Calculated properties

1. AgGaTe₂ (silver gallium ditelluride) (I4̄2d): HSE06 smallest HSE06 direct gap between the first and second conduction bands near the band edge (up to 5 eV) 1.30 eV, HSE06 DOS effective mass m*d (electron or hole, whichever is larger) 0.339 m_e
2. YThN₂ (P4/mmm): the Boltzmann equation for a metal (r²SCAN, scaled by Ziman's formula, with PBEsol's spin-orbit correction) phonon-limited resistivity at 77 K from the Ziman formula (r2SCAN, including any spin-orbit correction) 1.01 uOhm cm
3. Tl₂Hg₅Te₈ (I4̄m2): Boltzmann equation in r²SCAN+rVV10 off-diagonal fraction κOD/κL at 300 K (BTE, r2SCAN) 19.49 %, mean ratio of phonon line width to phonon frequency at 300 K (DFT-BTE, r2SCAN) 5.70 %
4. Ta₃C₂ (R3̄m): r2SCAN modulus of rigidity 178 GPa, E-modulus 444 GPa